DFT results

SSe3TeZn5 in Cm (+1% biaxial strain in the (001) plane) was studied in CHGNet 0.3.0 (machine-learned potential), where its volume per atom equals 24.2 Å³/atom.
Within HSE06 hybrid DFT, As2Se5 (arsenic pentaselenide) in Fdd2 is found to have a theoretical Eg of 2.75 eV.
Within DFT-LDA, Cs2S2Te in Cmc21 is found to have a volume per atom of 32.6 Å³/atom.
Within DFT (PBEsol), ullmannite-type IrSbSe is found to have a G_Hill of 87.60 GPa, a Young's modulus E in the Hill approximation of 220.1 GPa, an elastic tensor component C11 of 297.4 GPa, an elastic tensor component C12 of 77.23 GPa and an elastic tensor component C44 of 75.15 GPa.
Cs4Cu4SeTe3 in Cm (-4.5% uniaxial strain along [100], other dimensions held) was studied in r2SCAN meta-GGA, where its minimum optical phonon frequency ω_min at the Γ point (imaginary modes negative) equals 14.75 1/cm, its average high-frequency dielectric constant equals 4.372 and its long-wavelength refractive index n∞ averaged over polarisation directions equals 2.091.
Within r2SCAN meta-GGA, VP2 (vanadium diphosphide) in C2/m (-1.6% uniaxial strain along [001]) (remark: without LO-TO splitting) is found to have a highest phonon wavenumber at q = 0 (without LO–TO splitting) of 454 1/cm.
Within MACE-MPA-0 (machine-learned potential), Fe3Si (triiron silicide) in Fm-3m (-1.2% uniaxial strain along [110]) is found to have a minimum optical phonon frequency ω_min at the Γ point (imaginary modes negative) of 191.7 1/cm.
Within HLE17, CoW in Pm-3m (on the lattice of CoFe) is found to have a net magnetic moment μ of 1.07 μB/atom.
InGa in Fd-3m was studied in HSE06 hybrid DFT, where its theoretical Eg equals 0.00 eV.
VSb2 (vanadium diantimonide) in I4/mcm (-3% biaxial strain in the (110) plane) was studied in HSE06 hybrid DFT, where its density of states within about 0.2 eV of the Fermi energy equals 0.421 states/eV per atom, its energy relative to the unstrained structure equals 31.97 meV atom⁻¹ and its mean in-plane stress (negative in compression) equals -9.221 GPa.
Within HSE06 hybrid DFT, Br3ClI2Rb2Zr in Fmm2 is found to have an average distance from I to the nearest atom of 2.890 Å.
Within DFT-LDA, LaPd4Cu in Cmmm (remark: doubtful: it includes the strain energy of another functional's geometry) is found to have a formation energy per atom of -0.53 eV per atom.